Calculated properties

Q: What does PBE0-D3(BJ)//ωB97X-D3(BJ) give for the gas-phase dissociative electron attachment e⁻ + ZnCl(OEt) → Zn(OEt) + Cl⁻ (remark: not checked against measurements)?
A: The thermochemical threshold Eth(0 K) is 0.90 eV.

Q: What does ωB97M-V//ωB97X-D3(BJ) give for the gas-phase dissociative electron attachment e⁻ + B(NMe3) → B⁻ + NMe3 (remark: not checked against measurements)?
A: The thermochemical threshold Eth(0 K) is 0.58 eV.

Task: estimate the CCSD(T)//ωB97X-D3(BJ) result for the fragmentation of an isolated SeBr(NH2) molecule into SeBr⁻ and NH2 upon electron attachment (remark: not checked against measurements).
Answer: thermochemical threshold Eth(0 K) 0.05 eV

Task: estimate the r²SCAN-D4//ωB97X-D3(BJ) result for the gas-phase dissociative ionization e⁻ + Al(O)Me → AlMe + O⁺ + 2 e⁻ (remark: not checked against measurements).
Answer: thermochemical threshold Eth(0 K) 19.11 eV

Q: What does r²SCAN-D4//ωB97X-D3(BJ) give for the gas-phase ion-pair formation e⁻ + IrCp(C2Me2) → Ir(C2Me2)⁺ + Cp⁻ + e⁻ (C2Me2: 2-butyne) (remark: not checked against measurements; a ground state's spin is unsure)?
A: The thermochemical threshold Eth(0 K) is 9.89 eV.

Q: What does B2GP-PLYP-D3(BJ)//ωB97X-D3(BJ) give for the reaction AlH(CH=CH2)(g) + e⁻ → AlH⁻(g) + C2H3(g) (remark: not checked against measurements)?
A: The thermochemical threshold Eth(0 K) is 2.27 eV.

Task: estimate the CCSD(T)//ωB97X-D3(BJ) result for the gas-phase dissociative ionization e⁻ + BCl2(SMe) → BCl2 + SMe⁺ + 2 e⁻ (remark: not checked against measurements).
Answer: thermochemical threshold Eth(0 K) 13.65 eV

Task: estimate the CCSD(T)//ωB97X-D3(BJ) result for the reaction N2F2(g) + e⁻ → NF⁺(g) + NF(g) + 2e⁻ (parent molecule: difluorodiazene).
Answer: thermochemical threshold Eth(0 K) 16.13 eV